With PBE, we obtain for a neutral Ge interstitial in Si2GeSn in R3m (52-atom cell) a largest host-atom relaxation distance of 0.105 Å.
Calculations on the (010) surface of HfSiO4 in Cmmm (6.5 Å film) with BLYP yield an ionization energy of 7.07 eV.
With PBE+D3(BJ), we obtain for NbSeTe in P-3m1 a formation energy of -0.64 eV atom⁻¹.
As measured, SiC (F-43m) has a longitudinal speed of sound of 11.2 km/s (cubic) and a Debye temperature of 1200 K (3C, quoted as acoustic-phonon Debye temperature, approximate). As measured, SiC (phase not stated) has a transverse speed of sound of 7.3 km/s. With MACE-MPA-0+D3(BJ) (machine-learned potential), we obtain for 3C-SiC in F-43m an aggregate compressional wave velocity VP of 11.64 km/s, a polycrystalline transverse sound velocity of 7.066 km/s and a Debye temperature from elastic constants of 1067 K.
With PBEsol, we obtain for Ge₂Sb₂Te₅ in Cm an atomic volume of 29.9 Å³ per atom.
Calculations on Pb2Si3Ge in P-6m2 with PET-OMat-S (machine-learned potential) yield a compression modulus of 47 GPa.
Calculations on Y₃ThN₄ in Pm3̄m with PBEsol yield an atomic volume of 15.1 Å³ per atom.
Calculations on In2GaAlSbAs3 in Pmm2 with LDA yield a mean bond length at the As site for 4-fold coordination of 2.542 Å.
With PBE, we obtain for PbSnS₂ in C2/m an atomic volume of 26.4 Å³ per atom.
With r2SCAN+D3(BJ), we obtain for an ultrathin sheet of ordered W₀.₂₅Mo₀.₇₅S₀.₂₅Se₁.₇₅ in Cm (2 layers) a mean nearest-neighbour (NN) spacing of 2.494 Å, a vertical distance between the top and bottom atoms of 9.898 Å and an average spacing between adjacent layers of 6.500 Å.
Calculations on the (100) facet of TiNbO₄ in Imm2 (5.9 Å film) with LDA yield an E_vac − EF of 4.09 eV.
With PBEsol, we obtain for KLiSnN₂ in P4̄m2 (remark: doubtful) an ε(0) of 10.7.
Calculations on substitutional Fe on the Co site in CoPt₂Ni in Cmmm (25% Fe) with PBEsol yield an average DOS within approximately ±0.4 eV of the Fermi level of 1.220 states/eV per atom, an electron spin polarization in an energy window around EF of -43.16 %, a net magnetic moment of the simulation cell (spin only) of 14.56 μB and a highest spin magnetic moment among all atomic sites of 3.010 μB.
Calculations on substitutional Ge on the Si site (10-fold site) in RuPdSi₄ in R3̄m (1 in 16) with PBE yield a unit-cell parameter a of 4.060 Å, a unit-cell parameter c of 19.98 Å, an average distance from the dopant site to its 10 nearest neighbors of 2.732 Å and a relative change in mean atomic volume of 0.962 %.
When Si (Fd-3m) is measured, the band gap is 1.11 eV (300 K). Calculations on Si with PBE yield a theoretical widest gap in the density of states around EF of 0.628 eV and a theoretical E_LUMO − E_HOMO of 0.628 eV.
With PBE+D4, we obtain for the neutral vacancy (site 2 of 8) in Rb in P1 (24-atom cell, from the pure elements) a formation enthalpy of 0.28 eV.
With PW91, we obtain for CsKMg2F6 in Fm-3m (remark: doubtful: it includes the strain energy of another functional's geometry) a formation energy referenced to the Pm3̄m phases of KMgF₃ and CsMgF₃ of 13.30 meV/atom.
In the lab, SiO2 (amorphous) shows an electron affinity of 0.9 eV (300 K, approximate). Calculations on the (0001) surface of α-quartz SiO2 in P3221 (10.9 Å film) with PBEsol yield an electron affinity (EA) of 4.62 eV.
Calculations on the (11-20) surface of TaSiC2 in R3m (8.0 Å film) with optB88-vdW yield an E_vac − EF of 4.43 eV.
With HSEsol, we obtain for a sheet of Sb2Te3 in Pnma (1 layer) an electron affinity (EA) of 3.98 eV.
With PBEsol, we obtain for a neutral N vacancy (next to 1 Ge and 3 Si) in ordered Ge₀.₅Si₂.₅N₄ in R3̄m (28-atom cell, from the pure elements) (remark: doubtful: it includes the strain energy of another functional's geometry) a formation enthalpy of 4.34 eV.
With PBEsol, we obtain for the (100) surface of CoCuAl2 in Pmn21 (8.3 Å film) a mean nearest-neighbour (NN) spacing of 2.419 Å, a geometric slab thickness excluding atomic radii of 6.825 Å and a shortest interatomic contact of 2.347 Å.
With PBE, we obtain for ordered InTe₀.₅Se₀.₅ in Pmn2₁ an electron effective mass m* of 0.19 m_0.
Calculations on BaTe₂O₆ in Cmcm with PBEsol+D3 (remark: doubtful: it includes the strain energy of another functional's geometry) yield a formation energy of -1.70 eV atom⁻¹.
Experimentally, PbSe (Fm-3m) has a band gap of 0.27 eV (halite). Calculations on rock salt PbSe with AM05 yield a theoretical widest gap in the density of states around EF of 0.322 eV and a theoretical E_LUMO − E_HOMO of 0.322 eV.
Calculations on the (11-20) surface of LaI in P63/mmc (6.0 Å film) with PBEsol (remark: doubtful: it includes the strain energy of another functional's geometry) yield a surface energy γ of 0.75 J/m².
Calculations on a neutral Mo vacancy (site 1 of 2) in delta-MoN in P6₃mc (32-atom cell) with LDA yield an average DOS within approximately ±0.4 eV of the Fermi level of 0.406 states/eV per atom.
Calculations on Pd₃PtGeSi₃ in Pm with RPBE yield a theoretical VBM–CBM gap of 0.00 eV.
Calculations on substitutional Sb on the Cd site in ordered Cd₀.₅Zn₀.₅S in P3m1 (25% Sb) with PBEsol yield a unit-cell parameter a of 3.885 Å, a unit-cell parameter c of 6.722 Å, an average distance from the dopant site to its 4 nearest neighbors of 2.673 Å and a relative change in mean atomic volume of 0.010 %.
In experiments on undoped Si3N4 (amorphous), the band gap is 5.0 eV (stoichiometric). With HSE06@PBE, we obtain for substitutional C on the N site (site 2 of 2) in beta-Si₃N₄ (6.25% C) a theoretical widest gap in the density of states around EF of 3.214 eV, a theoretical E_LUMO − E_HOMO of 1.895 eV, a net magnetic moment of the simulation cell (spin only) of 1 μB and a highest spin magnetic moment among all atomic sites of 0.225 μB.
Calculations on the (112̄0) facet of ordered Hg₀.₅Zn₀.₅Se₀.₅Te₀.₅ in P3m1 (4.3 Å film) with PBEsol yield an ionization energy of 5.64 eV.
With PBEsol, we obtain for the (100) facet of LaPd₂Sb₂ in P4/nmm (9.3 Å film) a mean nearest-neighbour (NN) spacing of 2.714 Å, a geometric slab thickness excluding atomic radii of 7.530 Å and a shortest interatomic contact of 2.564 Å.